DFT results

According to SevenNet-l3i5 (machine-learned potential), BaSrLa2Cu2B2O10 (P4, #75) has a transverse speed of sound in a polycrystal of 2.510 km/s and an elastic Debye temperature of 356.1 K.

According to vdW-DF-C09, FeNi (P-6m2, #187) has a density of states within about 0.2 eV of the Fermi level of 0.878 states/eV per atom, a mean Fermi velocity of 3.347 10⁵ m/s, a spin polarisation near the Fermi level of -53.56 % and a largest spin moment on one atom of 2.507 μB. Experiment gives Fe0.5Ni0.5 (alloy, Fm-3m) an ordered moment of 2.6 μB (for Fe, neutron diffraction and magnetometry).

According to HSE06@PBE, a two-dimensional structure of ZrSSe (P3m1, #156) (2-layer slab) (remark: doubtful: the k-mesh, or the interpolation on it, may be too coarse) has a computed smallest direct gap of 2.239 eV.

At the RPBE level, InGaN2 (Pmn21, #31) (remark: doubtful: it includes the strain energy of another functional's geometry) shows a formation energy of 0.01 eV/atom.